Calculated properties

Compound & Space group & Case & Method & Remark & Result \\
\hline
MgYCu4 & F-43m & - & rVV10 & - & N(E) within ~0.2 eV of E$_{F}$ 0.452 states/eV per atom \\
TaMoCoPt intermetallic & Pmmm & - & LDA & - & N(E) within ~0.2 eV of E$_{F}$ 0.622 states/eV per atom; average Fermi velocity 4.944 10⁵ m/s \\
NbCu$_{2}$ intermetallic & Immm & - & MS-PBEl & doubtful: the k-mesh, or the interpolation on it, may be too coarse & N(E) within ~0.2 eV of E$_{F}$ 0.508 states/eV per atom; average Fermi velocity 4.034 10⁵ m/s \\
TiPt$_{2}$S$_{2}$Se$_{4}$ & P3m1 & at 4 GPa & r2SCAN+D3(BJ)+SOC & - & N(E) within ~0.2 eV of E$_{F}$ 0.226 states/eV per atom \\
NbAlN2 & I41/amd & - & LDA & - & N(E) within ~0.2 eV of E$_{F}$ 0.218 states/eV per atom \\
InGa$_{3}$AsSb$_{3}$ & Cm & - & optB86b-vdW & - & N(E) within ~0.2 eV of E$_{F}$ 0.409 states/eV per atom \\
TiAu4 & I4/m & +1.5% uniaxial strain along [100] & PBEsol & - & N(E) within ~0.2 eV of E$_{F}$ 0.643 states/eV per atom; E$_{strain}$ 1.039 meV per atom; uniaxial stress (+ tensile, − compressive) 1.454 GPa \\
NbCoPd & Imm2 & - & r2SCAN & - & N(E) within ~0.2 eV of E$_{F}$ 0.635 states/eV per atom; average Fermi velocity 3.083 10⁵ m/s \\
LaYCuZn intermetallic & F$\bar{4}$3m & - & PBEsol & - & N(E) within ~0.2 eV of E$_{F}$ 0.990 states/eV per atom; average Fermi velocity 3.200 10⁵ m/s; G$_{H}$ 27.01 GPa; isotropic Young's modulus in the Voigt–Reuss–Hill (VRH) scheme 70.86 GPa; C11 89.90 GPa; C12 49.24 GPa \\
NiAg$_{2}$Sn$_{2}$ intermetallic & P$\bar{6}$m2 & - & r2SCAN & - & N(E) within ~0.2 eV of E$_{F}$ 0.356 states/eV per atom \\
niobium sulfide NbS & P$\bar{6}$m2 & - & MS2 & - & N(E) within ~0.2 eV of E$_{F}$ 0.626 states/eV per atom; average Fermi velocity 5.809 10⁵ m/s \\
barium tin arsenide BaSnAs & P2$_{1}$/m & - & HISS & doubtful & N(E) within ~0.2 eV of E$_{F}$ 0.321 states/eV per atom \\
Sc2O2Te & P-3m1 & - & r2SCAN & - & N(E) within ~0.2 eV of E$_{F}$ 0.057 states/eV per atom \\
antiperovskite Sc$_{3}$InN & Pm$\bar{3}$m & - & LDA (VWN) & - & N(E) within ~0.2 eV of E$_{F}$ 0.459 states/eV per atom \\
MgHfPd2 & Fm-3m & +3% biaxial strain in the (111) plane, other dimensions held & PBEsol & - & N(E) within ~0.2 eV of E$_{F}$ 0.599 states/eV per atom; average Fermi velocity 5.938 10⁵ m/s; E$_{strain}$ 27.82 meV per atom; mean in-plane stress σ$_{∥}$ (positive = tensile) 8.250 GPa \\
niobium sulfide Nb$_{2}$S & P4/nmm & +1% uniaxial strain along [110] & r2SCAN+D3(BJ) & - & N(E) within ~0.2 eV of E$_{F}$ 0.621 states/eV per atom; E$_{strain}$ 1.536 meV per atom; uniaxial stress (+ tensile, − compressive) 2.835 GPa \\
Pt$_{3}$In intermetallic & Cmmm & - & r2SCAN-L & - & N(E) within ~0.2 eV of E$_{F}$ 0.530 states/eV per atom; average Fermi velocity 4.307 10⁵ m/s \\
BaCo$_{2}$Sn$_{2}$ intermetallic & I4/mmm & - & r2SCAN & - & N(E) within ~0.2 eV of E$_{F}$ 0.845 states/eV per atom; spin polarisation in the vicinity of the Fermi level -33.53 %; maximum site-projected spin moment 1.653 Bohr magnetons \\
niobium phosphide NbP & Pnma & - & PBEsol & - & N(E) within ~0.2 eV of E$_{F}$ 0.387 states/eV per atom \\
W$_{3}$TaRh$_{2}$ intermetallic & Fmm2 & - & r2SCAN & - & N(E) within ~0.2 eV of E$_{F}$ 0.870 states/eV per atom; intraband plasma frequency ω$_{p}$ (isotropic average) 3.644 eV; mean ρ$_{0}$ × λ over crystal directions 12.00 10⁻¹⁶ Ω m² \\
VRuPtPd intermetallic & Pmmm & on the lattice of TaRuPtPd & PBEsol & - & N(E) within ~0.2 eV of E$_{F}$ 1.058 states/eV per atom; average Fermi velocity 2.784 10⁵ m/s \\
LuNiZn$_{4}$ intermetallic & P$\bar{6}$m2 & - & HSE12s & - & N(E) within ~0.2 eV of E$_{F}$ 0.351 states/eV per atom \\
CrB-type CaSi & - & - & PBEsol & - & N(E) within ~0.2 eV of E$_{F}$ 0.479 states/eV per atom; average Fermi velocity 3.721 10⁵ m/s; G$_{H}$ 40.97 GPa; isotropic Young's modulus in the Voigt–Reuss–Hill (VRH) scheme 99.09 GPa; ν$_{H}$ 0.209; isotropic aggregate V$_{P}$ 6.741 km/s \\
Na$_{4}$Zn intermetallic & I4/mmm & - & AM05 & doubtful & N(E) within ~0.2 eV of E$_{F}$ 0.430 states/eV per atom \\
barium platinum arsenide BaPt$_{2}$As & I$\bar{4}$2d & at 1 GPa & BEEF-vdW & doubtful & N(E) within ~0.2 eV of E$_{F}$ 0.306 states/eV per atom \\
Hf3TaCN3 & Pmm2 & - & HSE06 & doubtful: the k-mesh, or the interpolation on it, may be too coarse & N(E) within ~0.2 eV of E$_{F}$ 0.236 states/eV per atom \\
ordered ZrSe$_{1.5}$Te$_{0.5}$ & P3m1 & - & HSE06+D3(BJ) & - & N(E) within ~0.2 eV of E$_{F}$ 0.130 states/eV per atom; G$_{H}$ 30.22 GPa; isotropic Young's modulus in the Voigt–Reuss–Hill (VRH) scheme 72.54 GPa; C11 108.4 GPa; C12 20.65 GPa; C13 13.45 GPa \\
CdFe$_{2}$SiP & I4mm & - & r2SCAN & doubtful: the average over energy may be far from the value at the Fermi level itself, and can even change the other way & N(E) within ~0.2 eV of E$_{F}$ 0.792 states/eV per atom \\
hafnium nickel silicide HfNi$_{2}$Si$_{2}$ & I4/mmm & - & r2SCAN+rVV10 & - & N(E) within ~0.2 eV of E$_{F}$ 0.497 states/eV per atom \\
vanadium gallium carbide V$_{2}$GaC & R$\bar{3}$m & - & HSE06 & - & N(E) within ~0.2 eV of E$_{F}$ 0.418 states/eV per atom; average Fermi velocity 4.464 10⁵ m/s \\
TiTaMoAl & F-43m & - & LDA & doubtful: the average over energy may be far from the value at the Fermi level itself, and can even change the other way & N(E) within ~0.2 eV of E$_{F}$ 0.366 states/eV per atom \\
Au$_{2}$CuSbS$_{4}$ & I$\bar{4}$2m & on the lattice of Ag2CuSbS4 & r2SCAN & - & N(E) within ~0.2 eV of E$_{F}$ 0.235 states/eV per atom \\